DFT results

crystal & symmetry & system & functional & remark & result \\
\hline
AuCl$_{6}$Cs$_{2}$Rh & Fm$\bar{3}$m & - & PET-OMat-S (machine-learned potential) & - & lowest optical phonon at the zone centre (negative if imaginary) 41.04 cm⁻¹ \\
CdZn3S2Te2 & R3m & - & Stillinger-Weber (force field) & - & lowest optical phonon at the zone centre (negative if imaginary) 44.37 cm⁻¹ \\
TaTi2C & Cmmm & - & PET-OMat-S (machine-learned potential) & - & lowest optical phonon at the zone centre (negative if imaginary) 153.8 cm⁻¹ \\
F$_{4}$HLi$_{5}$ & R$\bar{3}$m & - & DFT (LDA) & - & lowest optical phonon at the zone centre (negative if imaginary) 123.4 cm⁻¹ \\
B2 AgSc & Pm-3m & +0.5% biaxial strain in the (001) plane & PET-OMat-S (machine-learned potential) & - & lowest optical phonon at the zone centre (negative if imaginary) 157.1 cm⁻¹ \\
Pt$_{6}$SnTa & P4/mmm & - & hybrid DFT (HSE06) & - & lowest optical phonon at the zone centre (negative if imaginary) 63.53 cm⁻¹ \\
BaMg$_{2}$O$_{7}$Si$_{2}$ & C2/c & +4.5% (001) biaxial strain & PET-MAD-S 1.6 (machine-learned potential) & - & lowest optical phonon at the zone centre (negative if imaginary) 43.60 cm⁻¹ \\
Y3O2 & R-3m & - & DFT-PBEsol & - & lowest optical phonon at the zone centre (negative if imaginary) 82.23 cm⁻¹ \\
CoIn$_{6}$NiPd$_{4}$ & I4/mmm & - & SevenNet-0 (machine-learned potential) & - & lowest optical phonon at the zone centre (negative if imaginary) 39.30 cm⁻¹ \\
Mg$_{2}$O$_{3}$V & P$\bar{3}$m1 & - & PET-OMat-S (machine-learned potential) & doubtful: it relaxed to a cell whose proportions differ from the given one's by over 8% & lowest optical phonon at the zone centre (negative if imaginary) 191.9 cm⁻¹ \\
RhAu3Cu4 & I4/mmm & - & hybrid DFT (HSE06) & - & lowest optical phonon at the zone centre (negative if imaginary) 78.16 cm⁻¹ \\
Co$_{7}$Fe & Fmmm & - & MEAM (force field) & - & lowest optical phonon at the zone centre (negative if imaginary) 117.1 cm⁻¹ \\
AlGaLi$_{2}$Te$_{4}$ & Pc & - & PET-OMat-S (machine-learned potential) & - & lowest optical phonon at the zone centre (negative if imaginary) 38.55 cm⁻¹ \\
ZnSnBr6 & R-3 & - & PET-MAD-S 1.6 (machine-learned potential) & - & lowest optical phonon at the zone centre (negative if imaginary) 33.23 cm⁻¹ \\
Bi$_{4}$S$_{3}$Te$_{3}$ & Cm & - & PET-OMAD-S+D3(BJ) (machine-learned potential) & - & lowest optical phonon at the zone centre (negative if imaginary) 32.60 cm⁻¹ \\
Al$_{3}$As$_{3}$Ga$_{2}$P$_{2}$ & Cm & - & SevenNet-0 (machine-learned potential) & - & lowest optical phonon at the zone centre (negative if imaginary) 80.45 cm⁻¹ \\
La4Au3Ge & Pmm2 & - & hybrid DFT (HSE06) & - & lowest optical phonon at the zone centre (negative if imaginary) 28.60 cm⁻¹ \\
Co$_{2}$Hf$_{4}$NiPt & Pmm2 & - & PET-OMat-S (machine-learned potential) & - & lowest optical phonon at the zone centre (negative if imaginary) 27.47 cm⁻¹ \\
MgPb$_{2}$Te$_{4}$Zn & Pm & - & DFT-PBEsol & - & lowest optical phonon at the zone centre (negative if imaginary) 11.78 cm⁻¹; mean electronic relative permittivity 9.199; long-wavelength refractive index (mean over directions) 3.033 \\
GaGdPd & P$\bar{6}$2m & - & MACE-MPA-0 (machine-learned potential) & - & lowest optical phonon at the zone centre (negative if imaginary) 72.11 cm⁻¹ \\
C$_{31}$H$_{16}$Br$_{2}$N$_{9}$ & P$\bar{1}$ & under 3 GPa & PET-OMAD-S+D3(BJ) (machine-learned potential) & - & lowest optical phonon at the zone centre (negative if imaginary) 31.72 cm⁻¹ \\
In$_{3}$Os & P4$_{2}$/mnm & - & SevenNet-0 (machine-learned potential) & - & lowest optical phonon at the zone centre (negative if imaginary) 29.61 cm⁻¹ \\
Ga$_{2}$SSe & R3m & - & DFT (LDA) & - & lowest optical phonon at the zone centre (negative if imaginary) 63.76 cm⁻¹ \\
Hf$_{3}$N$_{6}$RuTa$_{2}$ & P3m1 & - & SevenNet-l3i5 (machine-learned potential) & - & lowest optical phonon at the zone centre (negative if imaginary) 16.67 cm⁻¹ \\
CaZrN2 & R-3m & - & SevenNet-0 (machine-learned potential) & - & lowest optical phonon at the zone centre (negative if imaginary) 108.2 cm⁻¹ \\
Mn$_{2}$P$_{2}$Ti & I4/mmm & - & SevenNet-l3i5 (machine-learned potential) & doubtful: it relaxed to a cell whose proportions differ from the given one's by over 8% & lowest optical phonon at the zone centre (negative if imaginary) 97.91 cm⁻¹ \\
B$_{6}$Nb$_{4}$V & Cmmm & - & PET-MAD-S 1.6 (machine-learned potential) & - & lowest optical phonon at the zone centre (negative if imaginary) 132.0 cm⁻¹ \\
CO$_{2}$ (carbon dioxide) & R$\bar{3}$c & under 3 GPa & PET-OMAD-S+D3(BJ) (machine-learned potential) & - & lowest optical phonon at the zone centre (negative if imaginary) 40.05 cm⁻¹ \\
Cs$_{3}$FO$_{4}$ & I4/mmm & - & SevenNet-0 (machine-learned potential) & - & lowest optical phonon at the zone centre (negative if imaginary) -41.43 cm⁻¹ \\
BiGaHf$_{2}$Pt$_{2}$ & P$\bar{4}$m2 & - & vdW-DF3-opt1 & - & lowest optical phonon at the zone centre (negative if imaginary) 89.05 cm⁻¹ \\
Ba$_{2}$In$_{7}$Pd & P$\bar{4}$m2 & - & PET-OMAD-S (machine-learned potential) & - & lowest optical phonon at the zone centre (negative if imaginary) -30.98 cm⁻¹ \\
Ir$_{2}$O$_{12}$Sb$_{5}$ & C2/m & - & SevenNet-0 (machine-learned potential) & - & lowest optical phonon at the zone centre (negative if imaginary) 36.32 cm⁻¹ \\